First-principles data

r2SCAN+rVV10 run on P42/nmc-phase ZrO2 whose cation sites are 12.5% Ga and whose O sites are 3.12% vacant, the vacancies compensating the dopant, clamped to the polar phase's (001) plane at -2% biaxial strain, in its own lowest orientation, one quasi-random Zr28Ga4O62 cell (remark: the tetragonal cell is distorted, and is tetragonal only on average) finished: average transverse effective charge Z*_T of Ga = 3.36 e, average transverse effective charge Z*_T of Zr = 5.33 e, average transverse effective charge Z*_T of O = -2.62 e
r2SCAN-D4//ωB97X-D3(BJ) run on MoSF3 + F⁻ channel of DEA to gaseous MoSF4 (remark: not checked against measurements) finished: thermochemical threshold E_th(0 K) = 1.45 eV